Task: estimate the r²SCAN result for CrAgAl2 (space group No. 25).
Answer: theoretical E_gap 0.00 eV

Task: estimate the r²SCAN result for a (011)-oriented surface of Ca2PdWO6 (space group No. 14).
Answer: surface energy 0.92 J/m^2

Q: What does r²SCAN give for Nd2TiVO6 (space group No. 15)?
A: The theoretical density is 6.73 g/cm³ and the E_hull (compound itself excluded from the hull) is 31 meV atom⁻¹.

Task: estimate the r2SCAN+rVV10 result for Sc4As2S3 (space group No. 166).
Answer: ΔHf -1.84 eV atom⁻¹

Task: estimate the r2SCAN+rVV10 result for Co2CrGe Heusler alloy.
Answer: maximum local magnetic moment 2.14 μB, volume magnetization μ0M 1.02 T, Fermi-level spin polarization magnitude 99 % and energy by which FM order is favored over the best competing order 100 meV per magnetic atom

Task: estimate the r²SCAN result for Sr2Ca2NiMnNb2O12 (space group No. 9).
Answer: theoretical density 5.21 g/cm³, E_hull (compound itself excluded from the hull) 22 meV atom⁻¹ and crystal binding energy relative to isolated atoms 5.98 eV atom⁻¹

Task: estimate the r2SCAN+rVV10 result for CrThO5 (space group No. 60) (ISPIN = 1).
Answer: theoretical density 5.25 g/cm³ and crystal binding energy relative to isolated atoms 6.26 eV atom⁻¹

Task: estimate the r2SCAN, with a core hole result for YMgCu4 (space group No. 216) (element: Cu).
Answer: average Cu 2p3/2 binding energy (core-hole method) 932.98 eV and site-to-site spread in Cu 2p3/2 binding energy (max − min) 0.00 eV

Q: What does r2SCAN+rVV10 give for ZnAlPO (space group No. 1) (ISPIN = 1)?
A: The ΔHf is -1.49 eV atom⁻¹.

Task: estimate the r²SCAN result for MnNiAs (space group No. 62).
Answer: maximum local magnetic moment 3.92 μB, volume magnetization μ0M 1.12 T, Fermi-level spin polarization magnitude 78 % and energy by which FM order is favored over the best competing order 18 meV per magnetic atom

Q: What does r2SCAN+U give for Fe2CrRuO6 (space group R3)?
A: The ΔHf is -1.66 eV atom⁻¹.

Q: What does r²SCAN give for Fe2PdAg (space group No. 139)?
A: The maximum local magnetic moment is 3.21 μB, the volume magnetization μ0M is 1.34 T, the Fermi-level spin polarization magnitude is 64 % and the energy by which FM order is favored over the best competing order is 71 meV per magnetic atom.

Q: What does r²SCAN give for LuReN3 (space group No. 62)?
A: The shear modulus is 142.6 GPa and the Young's modulus (Y) is 365 GPa.

Task: estimate the r2SCAN+U result for YNiCoO4 (space group No. 11).
Answer: theoretical density 5.91 g/cm³

Q: What does r²SCAN give for Cu2Be2O5 (space group No. 4) (remark: the magnetic order is undecided)?
A: The maximum local magnetic moment is 0.29 μB, the volume magnetization μ0M is 0.00 T, the Fermi-level spin polarization magnitude is 0.00 % and the energy by which FM order is favored over the best competing order is -1 meV per magnetic atom.

Q: What does r2SCAN+rVV10 give for MgSi2Se5 (space group P-1)?
A: The theoretical density is 3.93 g/cm³, the E_hull (compound itself excluded from the hull) is 58 meV atom⁻¹ and the crystal binding energy relative to isolated atoms is 3.82 eV atom⁻¹.